DFT results

Co₂Pd₃ [#166], (10-11) face, 9.2 Å film by N12 (remark: doubtful: it includes the strain energy of another functional's geometry) => surface energy 1.81 J/m^2
CoNi5 [Cmmm], (100) surface, 10.4 Å film by optB88-vdW (remark: doubtful: it includes the strain energy of another functional's geometry) => surface energy 2.78 J/m^2
YZrBi [#129], (100) face, 4.3 Å film by N12 (remark: doubtful: it includes the strain energy of another functional's geometry) => surface energy 1.31 J/m^2
L21 ScCu₂Ga, (110) face, 4.3 Å film by HISS (remark: doubtful: it includes the strain energy of another functional's geometry) => surface energy 1.44 J/m^2
VNiGa [I4mm], (110) surface, 15.1 Å film by DFT-r2SCAN => surface energy 1.96 J/m^2
VNi₅ [#65], (100) face, 7.0 Å film by PET-OMat-S (machine-learned potential) => surface energy 2.59 J/m^2
SrCu₄Ga₄ [#87], (101) face, 7.9 Å film by HISS (remark: doubtful: it includes the strain energy of another functional's geometry) => surface energy 1.05 J/m^2
CaMg2Cu4 [I4/mmm], (100) surface, 16.4 Å film by SG4 (remark: doubtful: it includes the strain energy of another functional's geometry) => surface energy 1.29 J/m^2
SrPtAs [#187], (11-20) face, 8.5 Å film by r2SCAN+SOC (remark: doubtful: it includes the strain energy of another functional's geometry) => surface energy 0.99 J/m^2
Cs₂PdHgCl₆ [#139], (100) face, 7.4 Å film by r2SCAN+SOC (remark: doubtful: it includes the strain energy of another functional's geometry) => surface energy 0.17 J/m^2
Ta4NbW [P4/mmm], (101) surface, 9.3 Å film by DFT (LDA) (remark: doubtful: it includes the strain energy of another functional's geometry) => surface energy 3.14 J/m^2
TiRhGe [#194], (10-10) face, 11.2 Å film by vdW-DF3-opt1 (remark: doubtful: it includes the strain energy of another functional's geometry) => surface energy 2.15 J/m^2
Ti₂Nb₃N₅ [#12], (001) face, 19.4 Å film by DFT-r2SCAN => surface energy 1.89 J/m^2
In2BP3 [I-4m2], (100) surface, 3.7 Å film by DFT-PBEsol => surface energy 0.53 J/m^2
Hg3Se2Te [Cc], (010) surface, 20.0 Å film by DFT-HSE06 (remark: doubtful: it includes the strain energy of another functional's geometry) => surface energy 0.11 J/m^2
ordered HfZr₀.₅Ti₀.₅N [#38], (010) face, 7.5 Å film by DFT (LDA) (remark: doubtful: it includes the strain energy of another functional's geometry) => surface energy 2.72 J/m^2